{"compound": "Ta2Ni3Rh", "space_group": "Amm2", "method": "PBEsol", "remark": "doubtful: the cell and its end members may not have kept one structure", "mixing enthalpy with respect to Immm TaRh2 and Immm TaNi2 [meV/atom]": -2.638}